Task: estimate the MACE-MPA-0 (machine-learned potential) result for MgZnGe2O6 [R3] (+1% equibiaxial strain in (0001)).
Answer: strain energy per atom 2.572 meV atom⁻¹ and direction-averaged in-plane stress σip (positive for tension) 3.985 GPa

Q: What does MACE-MPA-0 (machine-learned potential) give for Fe2Pt3Ni3 [P4mm] (ε = +2% along [001], all other strain components zero)?
A: The strain energy per atom is 4.835 meV atom⁻¹ and the σ (uniaxial, tension positive) is 5.665 GPa.

Q: What does PET-OMAD-S (machine-learned potential) give for ordered Ge0.5Si0.5O2 [Cmmm] (-0.5% equibiaxial strain in (100))?
A: The strain energy per atom is 0.892 meV atom⁻¹ and the direction-averaged in-plane stress σip (positive for tension) is -3.416 GPa.

Q: What does PET-OMat-S (machine-learned potential) give for Y2Ru2GeSi [Pmn21] ([100] axis strained uniaxially by +1.5%)?
A: The strain energy per atom is 1.453 meV atom⁻¹ and the σ (uniaxial, tension positive) is 1.722 GPa.